(cyclopentadienyl)trimethoxohafnium adsorbed on amorphous HfO2 with 6.7 OH per nm² (1.19 nm² cell) was studied in transition-state theory on ωB97M-V//r2SCAN+rVV10 (remark: not checked against measurements; one patch of a glass that a learned potential made), where its Arrhenius activation energy of molecular desorption (250 °C) equals 2.90 eV, its log10 of the rate constant of molecular desorption in s⁻¹ (150 °C) equals -9.8, its log10 of the rate constant of molecular desorption in s⁻¹ (250 °C) equals -3.2, its log10 of the rate constant of molecular desorption in s⁻¹ (350 °C) equals 1.3 and its log10 of the rate constant of molecular desorption in s⁻¹ (450 °C) equals 4.5.
Within r2SCAN + dilute-defect thermodynamics, antisite Si on the Ti sublattice in orthorhombic TiSi2 (Cmcm) (remark: not checked against measurements) is found to have an effective (Arrhenius) formation energy at 300 °C (stoichiometric crystal) of 2.71 eV, an effective (Arrhenius) formation energy at 300 °C (0.2 at.% excess Si) of 1.36 eV and an effective (Arrhenius) formation energy at 300 °C (0.2 at.% excess Ti) of 5.22 eV.
Within ωB97M(2) with measured sublimation enthalpies and rev-vdW-DF2's formation energy of the solid, the reaction NiCp(NO)(g) + 2 SiH4(g) → NiSi2(s) + 2 C2H2(g) + CO(g) + 3 H2(g) + NH3(g) (remark: the same calculation in ωB97M-V missed its lab check) is found to have a reaction enthalpy at 298 K of 0.73 eV.
An O atom (bonded to 2 In and 1 Ga at 1.81 to 2.20 Å) in low-density a-InGaZnO4 model with ρ = 4.75 g·cm⁻³ (quenched sample no. 2, free of defects) was studied in HSE06 on r2SCAN geometries (remark: such values missed their lab check; a learned potential made the glass), where its quadrupole coupling C_Q of ¹⁷O equals 4.64 MHz.
Within RPBE//r2SCAN+rVV10, the reaction Mg(C5H5)2(g) → MgC5H5* + C5H5* (dissociative adsorption; MgC5H5 goes to the N atom and C5H5 to the Al atom) at two bonded surface atoms (bare Al and bare N) on clean AlN(10-10) (1.23 nm² cell) (remark: not checked against measurements; crowded by its periodic images) is found to have an adsorption energy before reaction (negative if bound) of -1.40 eV.
Within harmonic transition-state theory on r2SCAN+rVV10//rev-vdW-DF2, loss of one H atom from adsorbed CH3CH2CH2CH to the surface, forming CH3CH2CH2C* and H*, on Si-terminated WSi2(112) in the tetragonal phase (remark: the same calculation in rev-vdW-DF2 missed its lab check on barriers) is found to have a log10 of the forward rate constant in s⁻¹ (200 °C) of 5.8, a log10 of the forward rate constant in s⁻¹ (300 °C) of 7.1, a log10 of the forward rate constant in s⁻¹ (400 °C) of 8.0 and a log10 of the backward rate constant in s⁻¹ (300 °C, per site at unit coverages) of 2.8.
Within rev-vdW-DF2, AlClI2 on Al-terminated Al3Ti(110) (remark: some starts fell apart, so it may be short-lived) is found to have a zero-point energy change on adsorption of 0 eV, a net Bader charge on the adsorbate of -1.22 e, a work function change on adsorption (one adsorbate per 1.4 nm²) of 0.36 eV and a highest harmonic wavenumber of the adsorbate of 296 cm-1.
Within B2GP-PLYP-D3(BJ)//ωB97X-D3(BJ), the dissociation of an isolated InOCl molecule into InO and Cl⁻ upon capture of a free electron (remark: not checked against measurements) is found to have a thermochemical threshold energy at 0 K of -0.22 eV.
Within ωB97X-D3(BJ), gaseous CH3Cl⁺ (doublet, cation of: chloromethane) is found to have a highest Hirshfeld spin population on one H atom of 0.08 and a Hirshfeld spin population on the Cl atom of 0.79.
Within GGA-PBEsol, rutile TiO2 ((111) film at -3% biaxial strain, space group Cm, the ideal rutile cell's axes a ≤ b) (remark: not checked against measurements; functionals disagree on how polar it is; the cell is polar, so this may be a frozen ferroelectric's response; undoped rutile TiO2 comes out much too soft) is found to have an ionic polarization from formal charges of 14.7 μC/cm².
Within PBE0-D3(BJ)//ωB97X-D3(BJ), gaseous In(CH2Ph)Cl2 (name: (benzyl)dichloroindium) (remark: not checked against measurements) is found to have a vertical ionization energy of 8.58 eV, an adiabatic ionization energy of 8.14 eV, a vertical electron affinity of 0.59 eV, an adiabatic electron affinity of 1.87 eV and an anion vertical detachment energy of 2.78 eV.
Within PBEsol on HSE06 geometries, interstitial Fe in β-Si3N4 (P63/m) (charge +1, spin 3/2, about S6 symmetry, nucleus: Fe with 6 N at 2.44 Å, part of the defect and with the most spin) is found to have a net spin on the atom (in its Voronoi cell) of 2.876 electrons.
Within r2SCAN ΔSCF on r2SCAN+rVV10 geometries, a C atom (in C6H20HfN3O3Zr; bonded to 3 H and N; one of 6 alike) of the adsorbed product of the step Hf-O-H* + Zr(NMe2)4 → Hf-O-Zr(NMe2)3* + HNMe2 (earlier: HfCl4 binds at O-H and loses Cl as HCl, then H2O replaces the grafted group's Cl with OH, releasing HCl (three times)) on α-cristobalite SiO2(101) surface with 4.9 single silanol groups per nm² (coverage 0.61 × 10¹⁴ cm⁻²) (remark: its lab check passed, but had no case like this; the product may have lower forms) is found to have a core-level C 1s binding energy (from the vacuum level of the adsorbate-free surface, calibrated to one measured line) of 290.76 eV.
Within optB88-vdW//rev-vdW-DF2, Ru(chd)(CO)3 adsorbed on Ru(0001) (chd: 1,3-cyclohexadiene) (remark: the same calculation in rev-vdW-DF2 missed its lab check) is found to have an adsorption energy (negative if bound) of -3.45 eV and a formation energy (against Ru(s), CH4(g), H2O(g) and H2(g)) of 8.25 eV.
Within LAK on r2SCAN geometries, an In atom (bonded to 6 O at 2.08 to 2.60 Å) in a-InGaZnO (In:Ga:Zn = 2:1:1) (quenched sample no. 2, free of defects) (remark: such values missed their lab check, which had only other elements; a learned potential made the glass) is found to have a quadrupole coupling C_Q of ¹¹⁵In of 103 MHz.
P42/nmc tetragonal Hf0.5Zr0.5O2, Y on 6.25% of cation sites, compensating O vacancies on 1.56% of O sites (film constrained in plane to the (001) net of the polar phase, biaxially strained by -2%, own lowest-energy orientation, alloy modeled by one Hf15Zr15Y2O63 SQS) was studied in r2SCAN+rVV10 (remark: not checked against measurements), where its shortest edge of the pseudocubic cell equals 4.954 Å, its middle edge of the pseudocubic cell equals 5.130 Å and its longest edge of the pseudocubic cell equals 5.157 Å.
the third transition state in the aqueous cleavage of the Si-Si bond of Si(OH)-Si across the dimer of a nine-atom cage cut from Si(100) and capped with H (a cluster model of silicon) by F⁻ (3 further explicit waters, etchant at 1 mol/L, associative path; at this point: H transfer) was studied in ωB97M-V/SMD//B3LYP-D4, where its intrinsic atomic orbital charge on the central Si equals 1.15 e and its intrinsic atomic orbital charge on the leaving Si equals -0.21 e.
the reaction cyclo[CH(O)CH2CHCHCHCH]* → cyclo[CH(O)CHCHCHCHCH]* + H* on Rh(111) was studied in rev-vdW-DF2 (remark: the saddle is mainly another motion than the bond's breaking), where its C-H distance in the transition state (breaking bond) equals 1.15 Å, its magnitude of the transition state's imaginary frequency (rigid slab) equals 240 cm-1, its net Bader charge on the adsorbate in the transition state equals -0.48 e and its zero-point correction to the forward barrier equals -0.09 eV.
The reaction B-O + NH3 → B-NH2 + H-O of one molecule with one B-O bond in Si28B6P4O75 glass (a borophosphosilicate with Si, B and P in the atomic proportions 14:3:2) (at the bond giving the lowest saddle point located) was studied in r2SCAN+rVV10 (remark: barely checked against measurements; the glass is a bond-switching model; probably about 0.2 eV too low, to judge by coupled cluster on molecules), where its activation barrier (from the molecule's lowest state beside the bond) equals 1.01 eV.
A gain peak (mostly the Si-H stretch of SiH bonded to three Si) in the infrared difference spectrum (after less before, reacting groups only, field normal to the surface, 20 cm-1 line width) of the step H2Se(g) → SeH* + H* (at the two atoms of one dimer (bare Si and bare Si)) on Si(001)-2×1 with all other surface sites capped by Cl (slab model with a cell area of 2.4 nm²) was studied in r2SCAN+rVV10 (remark: the product may have lower forms), where its harmonic wavenumber equals 2187 cm-1.
a neutral Ta atom interacting with a neutral Ir atom in vacuum (zero of energy at infinitely separated atoms, lowest electronic state obtained) was studied in scalar-relativistic Hartree-Fock (remark: not checked against measurements; lacks spin-orbit coupling, which matters here), where its interaction energy (1.8 Å apart) equals 3.565 eV and its interaction energy (2 Å apart) equals 0.783 eV.
Within HSE06//r2SCAN+rVV10, the removal of one surface atom as GeBr(g) on initially bare Si0.5Ge0.5(100), with buckled dimers (p(2×2)), after adsorbing 4.9 Br per nm² (1.23 nm² cell) (remark: not checked against measurements; an upper bound; one random arrangement of the alloy) is found to have a removal energy (at the easiest site found, with any ligands taken from the surface) of 4.69 eV.
orthorhombic Sc2Pt (Pnma) (r²SCAN meta-GGA geometry, axes labelled c, a, b from longest to shortest) was studied in LAK, where its ballistic conductance per area (across the (111) plane) equals 0.347 ×10¹⁵ S/m².
a substitutional O impurity at a lattice site 4.6 Å beneath the (111) surface of Pt (O shifts off the site during geometry optimization) was studied in rev-vdW-DF2 (remark: this method missed its lab check on pure metals), where its substitution energy (O taken from gaseous H2O minus H2, Pt returned to solid Pt) equals 3.47 eV.
The (132) face of CoSi2 (structure: fluorite (C1), reconstruction: none, vicinal to: (111), terrace termination: full Si-Co-Si layer, edge termination: lowest in PBEsol energy at mid-range μ, least coordinated atom: Si (CN 5), Si surplus over bulk and terraces: 1 per period) was studied in RPBE on rescaled PBEsol geometries (remark: not checked against measurements), where its surface energy (chemical potentials midway between the pure elements' limits) equals 1.61 J/m2.
one Al atom on free-standing monolayer h-BN with a single N vacancy (at the transition state for passing through) was studied in r2SCAN+rVV10, where its height above the sheet's mid-plane equals -0.44 Å, its Bader charge of Al equals 2.22 e, its Hirshfeld moment of Al equals 0.00 μB, its net spin moment equals 0 μB, its shortest Al-N distance equals 1.86 Å and its shortest Al-B distance equals 2.03 Å.
An O atom (bonded to 2 Ta at 1.92 to 2.08 Å and 1 Ti at 2.59 Å; 2.4 Å into the amorphous Ta2O5 from the electrode's outer plane) in a stack of TiN(001)/a-Ta2O5/TiN(001) MIM structure with 5.2 added oxygen atoms per nm² was studied in LAK ΔSCF on r2SCAN geometries (remark: atoms' shifts narrowly missed their lab check; one small model of the interface; the shift's zero is unsure by a few tenths of an eV), where its core-level O 1s binding-energy shift (relative to the mean line 3 to 5.5 Å from the metal in the amorphous Ta2O5) equals 0.19 eV.
The (101) face of orthorhombic PtSi (Pnma) (outer planes as cut: Pt/Pt/Pt2/Si at depths of 0.0/0.1/1.6/1.8 Å, axes: 5.7 × 3.6 × 6.0 Å) was studied in r2SCAN+rVV10//rev-vdW-DF2 (remark: not checked against measurements), where its work function equals 4.59 eV. Measurements on PtSi (Pnma) find a work function of 4.97 eV.
the reaction Mo(CH2CHCH2)Cp(CO)2* → Mo(CH2CHCH2)Cp(CO)* + CO* on Mo(110) precovered with 1.7 CH2CHCH2 per nm² (periodic surface cell of 1.75 square nanometres) was studied in harmonic transition-state theory on RPBE//rev-vdW-DF2 (remark: may be too fast, as any rise to the separated fragments isn't counted), where its log10 of the reaction probability per collision from the gas (300 °C, if the layer doesn't block it) equals 0.0.
Within r2SCAN with HSE06 band edges, the Ru interstitial in tetragonal HfSiO4 (I41/amd) (remark: a lower state may be missing; less sure for a partly filled d or f shell; the carriers may be the host's own; a charge may not be stable; the host's gap may be too narrow) is found to have a transition level above valence band (-2/-4) of 6.61 eV and a transition level below conduction band (-2/-4) of 0.63 eV.
Within ωB97M-V/SMD//B3LYP-D4, the first transition state in the aqueous cleavage of the Si-O bond of Si(OSiH3)2F-OSiH3 (a cluster model of SiO2) by water (helped by ethylenediamine) (3 further explicit waters, etchant at 1 mol/L, associative path; at this point: Si-O forms and H transfer) is found to have a Si-O Wiberg bond order (bond to the leaving group) of 0.75, an intrinsic atomic orbital charge on the central Si of 1.95 e, an intrinsic atomic orbital charge on the leaving O of -1.01 e and a Si-O Wiberg bond order (forming bond) of 0.17.
Within transition-state theory on rev-vdW-DF2//r2SCAN+rVV10, the reaction Ru(tmm)(CO)3 → Ru(tmm)(CO)2* + CO* (Ru(tmm)(CO)3 = tricarbonyl(trimethylenemethane)ruthenium) at a full inhibitor layer of hexafluoroacetylacetone (enol) (bound by Hhfac → C5HO2F6* + ½ H2; 2.7 per nm²) on bare (111) face of copper (surface cell area 1.48 nm², p = 10 Pa) (remark: not checked against measurements; a higher saddle may lie on the way; a product has no bond to the surface, and might desorb; from a constrained structure, not a true saddle; the inhibitors move aside, over an unknown barrier; the product can fall back, so it assumes a further step that takes 1 s; with estimated vibrations) is found to have a log10 of the net rate per site in s⁻¹, ignoring competing reactions (150 °C) of -25.9, a log10 of the net rate per site in s⁻¹, ignoring competing reactions (250 °C) of -23.3 and a log10 of the net rate per site in s⁻¹, ignoring competing reactions (350 °C) of -21.7.